DFT results

formula, space group, system, method, remark, lowest principal elastic dipole moment at charge -1 and EF = Ev (positive sign: defect expands the lattice) [eV], "P2 (principal elastic dipole components ordered P1 ≤ P2 ≤ P3, positive = expansive), q = -1, EF = E_VBM [eV]", "highest principal component of the elastic dipole tensor, P_max (charge state -1, Fermi level at the valence band maximum, positive for expansion of the host) [eV]"
monoclinic ZrO2, P21/c, "Si on Zr's site next to Ti on Zr's site, in its lowest form at each charge", DD-r2SCAN, the supercell may bias an open shell's anisotropy; not checked against measurements, -10.5, -1.0, 6.3
gallium nitride, -, "B substitutional on Ga paired with a Be substitutional on Ga, in its lowest form at each charge", DD-r2SCAN, the pair may not be bound; not checked against measurements, -27.2, -26.1, -21.7